Calculated properties

AlN, Ga(Al)–Vac(Al) center, charge 0, spin 3/2, about Cs symmetry, nucleus: Al with 4 N at 1.86 to 1.89 Å, 1.86 Å from the atom with the most spin, mean of 2 alike, the lower in isotropic coupling's size of 2 such; r2SCAN on HSE06 geometries (remark: the isotropic part lacks core polarization); isotropic component of the aluminum-27 hyperfine interaction: -8.12 MHz; axial part b of the aluminum-27 hyperfine interaction (A∥ = A_iso + 2b): 0.33 MHz
Rh (Fm3̄m), cleavage along a (111) plane doped with W at Rh sites, 4.0 W per nm² or 1 per 4 primitive cells of the plane, neutral cell, cut between atomic planes 2.19 Å apart; r2SCAN+rVV10 on r2SCAN geometries (remark: not checked against measurements; r2SCAN probably overstates the clean faces' magnetism); relaxed work of separation W_sep (both surfaces combined): 5.70 J m⁻²
amorphous-phase GeSe₂, reaction Se-Se + H2S → Se-SH + H-Se of one molecule with one Se-Se bond, at one 2.34 Å bond picked for a low transition state, with the attacked Se bonded to 1 Se and 1 Ge, and the leaving Se to 1 Se and 1 Ge at an angle of 102° to the bond; transition-state theory on r2SCAN+rVV10 (remark: not checked against measurements; a learned potential made the glass; other bonds change too; no tunnelling or back reaction); log10 of the frequency factor in s⁻¹ at 900 °C, zero-point term included: 11.6
monoclinic HfO2 (P21/c), Sc on Hf's site next to interstitial H, charge -1, spin 1/2, about C1 symmetry, nucleus: O with 4 Hf at 2.11 to 2.28 Å, 2.19 Å from the atom with the most spin; DD-PBE0 on HSE06 geometries (remark: this charge is never the stable one); isotropic ¹⁷O hyperfine constant A_iso: -9.18 MHz; anisotropic ¹⁷O hyperfine coupling constant b (A∥ = a + 2b): -7.60 MHz; ¹⁷O nuclear quadrupole coupling e²Qq/h: -0.54 MHz; Voronoi spin population of the atom: 0.079 electrons
Ru(0001)-p(2×2)-O (θ = 1/4, hcp sites), O atom (bonded to H and C; donating an H bond to O) of intact adsorbed 2,2,6,6-tetramethyl-3,5-heptanedione (enol), coverage 0.57 per nm²; RPBE ΔSCF on r2SCAN+rVV10 geometries (remark: not checked against measurements); core-level O 1s binding-energy shift (relative to O bonded to H and C in gaseous Hthd, after adding the adsorbate-free surface's work function): -0.52 eV
amorphous HfO₂ on an amorphous In₃GaZn₂O₈ substrate, O atom (bonded to 1 H at 0.96 Å, 1 Zn at 2.04 Å, 1 Hf at 2.16 Å and 1 In at 2.28 Å; bonded to the added H; 1.2 Å into the amorphous In3GaZn2O8 from the interface) at an O vacancy with added NH (charge +2; 0.4 Å into the amorphous In3GaZn2O8 from the interface) in a stack; r2SCAN ΔSCF on HSE06 geometries (remark: atoms' shifts narrowly missed their lab check; one small model of the interface; includes a wider rearrangement of the stack; the passivant doesn't stay bonded at the defect; a lower structure may be missing); O 1s core-level shift relative to the same atom in the defect-free structure: 2.33 eV
A-type La₂O₃, Ti(La), charge +2, spin 1/2, about Cs symmetry, nucleus: La with 7 O at 2.34 to 2.80 Å, 2.8 Å from the atom with the most spin, mean of 2 alike; DFT-HSE06 (remark: the isotropic part lacks core polarization); isotropic HFCC for lanthanum-139: -11.0 MHz; ¹³⁹La dipolar hyperfine term A_dip (A∥ = A_iso + 2A_dip): -1.00 MHz
(1̄11)-oriented monoclinic ZrO₂ after surface hydroxylation (4.5 × 10¹⁴ OH/cm² in bridging sites), C atom (bonded to H, C and N; one of 2 alike) of intact adsorbed 1,3-dimethylimidazol-2-ylidene, coverage 0.75 per nm²; HSE06 ΔSCF on r2SCAN+rVV10 geometries (remark: its lab check passed, but had no case like this; a bond of the surface opens); C 1s binding energy (referenced to the vacuum level of the adsorbate-free surface, calibrated to one measured line): 290.95 eV
S diffusion along the Rh(111)/Si-terminated 3C-SiC(111) coincidence interface, matched at 4:3 surface cells, rotated by 30°, SiC strained by 0.7% and 0.7%; DFT-r2SCAN (remark: this method missed its lab check; an idealized interface); energy of substitutional S above the most favourable S configuration there: 0.00 eV; excess energy of the S_Rh–V_Rh defect complex over the most favorable S state there: 0.85 eV; relative energy of the S interstitial or interstitialcy, referenced to the most stable S state there: 0.65 eV
hydroxylated α-cristobalite SiO₂(101) (single silanols, 4.9 OH/nm²), band of the Ga-O stretch of OH bonded to Ga (one mode per cell) at the reacting site after the step Ga-O-H* + HfCl4 → Ga-O-HfCl3* + HCl (earlier: GaMe3 binds at O-H and loses Me as CH4, then H2O replaces the grafted group's Me with OH, releasing CH4 (twice)), 1.6 nm² cell; rev-vdW-DF2 (remark: the product may have lower forms); average length of the stretching bonds: 1.806 Å
Ta (Im-3m), randomly placed Sb atoms on Ta sites, 3.0 per 100 lattice sites; DFT-PBEsol; theoretical density: 16.9 g/cm³; ΔV/V_0 vs. the defect-free crystal with equal site count (uncertainty ≥ 0.5 percentage points): 0.6 %
BAs (F4̄3m), in tension along [210], other stresses relaxed; DFT-r2SCAN; E_strain at tensile strain ε = 1%: 1.3 meV atom⁻¹; E_strain at tensile strain ε = 2.5%: 7.7 meV atom⁻¹; E_strain at tensile strain ε = 5%: 29.5 meV atom⁻¹; E_strain at tensile strain ε = 7.5%: 63.8 meV atom⁻¹; E_strain at tensile strain ε = 10%: 108.8 meV atom⁻¹; E_strain at tensile strain ε = 12.5%: 162.7 meV atom⁻¹
VSi₂ (P6₂22), N bound to the Si vacancy, N next to 1 Si and 3 V; PBEsol on rescaled r2SCAN geometries (remark: not checked against measurements); interstitial N–vacancy binding energy without zero-point correction (positive = attractive): 1.55 eV; N–vacancy binding energy (relative to interstitial N, positive for attraction, with r2SCAN ZPE correction): 1.58 eV
Cl transport along the Σ11 (113)/[11̄0] symmetric tilt grain boundary in face-centred cubic Ir; DFT-r2SCAN (remark: this method missed its lab check); activation energy for diffusion along [11̄0] (including any defect formation energy): 2.40 eV; activation energy for diffusion along [332̄] (including any defect formation energy): 3.24 eV; change in diffusion activation energy from bulk to boundary (direction of lowest activation energy): -0.79 eV; lowest grain-boundary diffusion activation energy relative to bulk, including the segregation energy: -1.82 eV
a-InGaZnO (In:Ga:Zn = 2:1:3), Zn atom (neighbours O at 1.93, 1.94, 1.98 and 2.43 Å; nearest metal Zn at 2.92 Å; 3.85 Å from the defect) at an O vacancy (charge +2; the missing O was bonded to 3 In and 1 Zn; nearest metals Zn at 2.1 Å, In at 2.2 Å, In at 2.4 Å, In at 2.6 Å and In at 3.5 Å); DFT-r2SCAN (remark: such values missed their lab check; a learned potential made the glass; includes a lasting rearrangement of the glass); ⁶⁷Zn quadrupolar coupling constant C_Q: 40.1 MHz; η (EFG): 0.17
CuAu-ordered GaAlAs2 (P-4m2), interstitial Pt, an ordered alloy; DFT-HSE06; d_min(Pt–Ga), q = 0: 2.39 Å
bare (101̄0) β-Si₃N₄, C atom (in a molecule with no bond to the surface; bonded to 3 H and Ga; C-Ga 1.92 Å) of intact adsorbed GaMe3, coverage 0.76 per nm²; PBEsol ΔSCF on r2SCAN+rVV10 geometries (remark: its lab check passed, but had no case like this; partly dissociated, with a bond stretched by over 18%; at best metastable, as a reacted form is lower; less sure, as electrons probably drifted into a level that the hole pulls down; a charge-transfer final state, so the main line may lie higher); C 1s binding energy (referenced to the vacuum level of the adsorbate-free surface, calibrated to one measured line): 291.79 eV
first intermediate on the H₃O⁺ acid-hydrolysis route for aqueous cleavage of the Si–O bond of SiF₃–OSiH₃ (cluster model of SiO₂), 2 further explicit waters, etchant at 1 mol/L, associative path; at this point: adduct; B3LYP-D4/C-PCM; Si–O_LG distance (LG: leaving group): 1.657 Å
Mg at an Zr site in a-Zr₄₁Si₁₁N₄₈, mean over sites; RPBE on r2SCAN geometries (remark: not checked against measurements; a learned potential made the glass; sites were chosen for an easy hop of the host's atom); barrier to jump into a neighbouring Zr vacancy: 0.91 eV
amorphous In-Zn-O with In:Zn = 2:1, In atom (bonded to 6 O at 2.13 to 2.27 Å), defect-free, quenched sample 6; LAK on r2SCAN geometries (remark: such values missed their lab check, which had only other elements; a learned potential made the glass); ¹¹⁵In quadrupolar coupling constant C_Q: 121 MHz
amorphous In-Zn-O with In:Zn = 1:3, O atom (bonded to 1 In and 3 Zn; 3.24 Å from the defect) at interstitial H (charge -1; as a hydroxyl; nearest metals Zn at 2.2 Å, Zn at 2.4 Å, Zn at 2.5 Å, Zn at 2.5 Å and Zn at 2.6 Å); HSE06 on r2SCAN geometries (remark: such values missed their lab check; a learned potential made the glass; it may ionize in a larger cell; metals trap two of the electrons, and in HSE06 such forms are almost never as stable as charge +1); ¹⁷O NMR quadrupolar coupling parameter C_Q: 3.34 MHz
TiSi₂ (Cmcm), suspended 0.45 nm diameter [001]-oriented nanowire, 4 atoms per repeat, as TiSi3; RPBE on rescaled r2SCAN geometries (remark: partly reconstructed from the ideal cut); maximum atomic magnetic moment: 1.40 μ_B; minimum atomic magnetic moment m_min (negative when opposite to the largest moment): -0.04 μ_B; net magnetic moment per 4-atom cell (sum of atomic moments): 1.36 μ_B
tetragonal SrTiO₃, Re(Ti), charge +1, spin 1, about C1 symmetry, nucleus: O with 1 Re at 1.91 Å, 1 Ti at 2.07 Å and 2 Sr at 2.71 to 2.72 Å, 1.91 Å from the atom with the most spin, mean of 2 alike; PBEsol on HSE06 geometries (remark: some of the distortion may be the host's own); isotropic ¹⁷O hyperfine constant A_iso: 0.23 MHz; anisotropic ¹⁷O hyperfine coupling constant b (A∥ = a + 2b): -5.67 MHz; Voronoi spin population of the atom: 0.075 electrons
4H-SiC (P6₃mc), Ga(Si)–Ti(Si) center, 4H polytype, charge 0, spin 1/2, on the hexagonal site of Si and the quasi-cubic site of Si, about Cs symmetry, nucleus: Si with 4 C at 1.86 to 1.89 Å, 1.86 Å from the atom with the most spin, mean of 2 alike; DD-PBE0 on HSE06 geometries (remark: probably depends on the cell's size); Voronoi spin population of the atom: 0.000 electrons
initially bare NiSi(010) surface (Pnma, shortest axis b) at an adsorbed O coverage of 14.2 nm⁻², 1.13 nm² cell; r2SCAN+rVV10 (remark: a rebuilt layer, which a real surface needn't reach; the starting surface has a lower form); initial mean Bader charge of surface Si later bonded to 3 added O: 0.28 e; mean net atomic charge (Bader) after modification, surface Si with 3 added O neighbors: 2.57 e; mean Si–Ni back-bond length before modification, for back bonds that stay intact, surface Si bonded to 3 of the added O: 2.335 Å; mean bond distance from surface Si carrying 3 added O to its back-bonded Ni neighbors, intact bonds, after modification: 2.586 Å
HfO2/SiO2 on Si0.75Ge0.25(001) strained to Si, Si atom (bonded to 3 Si at 2.35 to 2.41 Å; 2.2 Å from the defect's centre; 7.3 Å into the Si0.75Ge0.25 from the Si0.75Ge0.25/SiO2 interface at the channel's lower face) at a Si vacancy (charge -1; spin moment 1 μB; 7.3 Å into the Si0.75Ge0.25 from the Si0.75Ge0.25/SiO2 interface at the channel's upper face) in a stack; PBEsol ΔSCF on HSE06 geometries (remark: atoms' shifts narrowly missed their lab check; one small model of the interface; the alloy is an ordered stand-in; the frozen core made Si's shifts 12% too large in test molecules); initial-state Si 2p binding energy shift relative to the same atom in the defect-free structure: -0.26 eV
amorphous Ga-Zn-O with Ga:Zn = 1:1, O atom (bonded to 2 Ga and 1 Zn; 3.98 Å from the defect) at an O vacancy (charge +2; the missing O was bonded to 1 Ga and 3 Zn; nearest metals Ga at 2.1 Å, Zn at 2.2 Å, Zn at 2.3 Å, Zn at 2.4 Å and Zn at 3.7 Å); LAK on r2SCAN geometries (remark: such values missed their lab check; a learned potential made the glass); ¹⁷O NMR quadrupolar coupling parameter C_Q: 4.99 MHz
one additional O atom incorporated in an amorphous ZrB₂ matrix, in one cell, at the most stable site, with nearby atoms Zr 2.07, Zr 2.08, Zr 2.08, Zr 2.10 Å away, without zero-point energy; PBEsol on rescaled r2SCAN geometries (remark: not checked against measurements; a cell of the glass isn't fully settled; a learned potential made the glass); absorption energy per atom at the most stable site relative to triplet-state O₂ gas: -3.83 eV
diffusion of the interstitial C along the coincidence interface of Si-terminated CoSi2(111) with bcc Ta(110), matched at 5:8 surface cells, rotated by 24.7°, Ta strained by 0.5% and -1.5%; DFT-r2SCAN (remark: this method missed its lab check; an idealized interface; the defect probably lies lower away from the interface; the defect's lowest form includes an antisite, and might come apart; some host atoms leave their sites in the lowest form); segregation energy of the defect from the CoSi₂ lattice interior (negative = trapped at the boundary): -3.02 eV
defect complex of an oxygen vacancy and an added nitrogen atom near the a-Al₂O₃/a-InGaZn₄O₇ heterointerface, 0.2 Å into the amorphous InGaZn4O7 from interface 2; DFT-HSE06 (remark: one site in one model; one charge is only metastable; the glass itself may hold the carrier; includes a wider rearrangement of the stack; this method missed its lab check); (+2/+1) charge transition level above the VBM of amorphous InGaZn₄O₇: 2.78 eV
amorphous In-Ga oxide (In:Ga = 1:2), O atom (bonded to 1 In and 2 Ga; 1.69 Å from the defect) at interstitial H (charge +1; as a hydroxyl; nearest metals Ga at 2.3 Å, In at 2.6 Å, In at 2.6 Å, Ga at 2.7 Å and Ga at 2.7 Å); LAK on r2SCAN geometries (remark: such values missed their lab check; a learned potential made the glass); ¹⁷O NMR quadrupolar coupling parameter C_Q: 3.59 MHz
bixbyite Y₂O₃, Hf(Y)–N(O) center, charge -1, spin 1/2, on the Y site with 6 O at a mean 2.28 Å, about C1 symmetry, nucleus: N with 1 Hf at 2.03 Å and 3 Y at 2.31 to 2.34 Å, part of the defect, 5.4 Å from the atom with the most spin; DD-PBE0 on HSE06 geometries (remark: the sign means little, as η is near 1); ¹⁴N quadrupole coupling constant e²qQ/h: -0.92 MHz